{"formula": "GeO6Sn2", "sg": "P42/mnm", "xc": "DFT (PBE)", "net magnetic moment μ [μB/atom]": 0.00}